crystal  system  theory  remark  initial-state O 1s binding-energy shift (relative to its element's mean in the defect-free film) [eV]  initial-state O 1s binding-energy shift (relative to the same atom without the defect) [eV]
amorphous InGaZnO4 cooled from the melt at 270 K/ps  O atom (neighbours Ga at 1.89 Å (which has 4 O), Ga at 1.97 Å (4 O), In at 2.16 Å (4 O); 2.27 Å from the defect) at an O vacancy (charge +2; the missing O was bonded to 2 In and 1 Ga; nearest metals Ga at 2.1 Å, In at 2.4 Å, In at 2.8 Å, Ga at 3.5 Å and In at 3.8 Å)  DFT (r2SCAN)  not checked against measurements; a learned potential made the glass; includes a lasting rearrangement of the glass; without the cell's charged background, about 0.2 eV higher per unit of positive charge; with the core hole its sign may differ  1.15  0.92